DFT results

## CdIn4P4S [R3m]
HSE06 hybrid DFT results
calculated Eg^dir: 1.24 eV
calculated band-gap energy (incl. SOC): 1.20 eV

## chalcopyrite MgSiAs2 (110)
r2SCAN+rVV10 results
γ_surf: 0.8 J/m^2

## ordered Mg0.25Zn0.75Se [I-42m]
HSE06 hybrid DFT results
formation energy: -1.0 eV/atom

## Mg2IrCu3 (21-31) [R-3m]
DFT (PBEsol) results
work function: 4.1 eV

## elpasolite Cs2NaYBr6 [Fm-3m]
r2SCAN meta-GGA results
high-frequency dielectric constant ε∞ (r2SCAN): 2.98

## ZnAlPSe (11-20) [R3m]
r2SCAN meta-GGA results
γ_surf: 0.7 J/m^2

## CuAg9 [C2/m]
r2SCAN meta-GGA results
shear modulus μ: 32 GPa
elastic modulus (E): 86 GPa

## AgB3O5 [Pna21]
r2SCANh results
formation energy: -2.2 eV/atom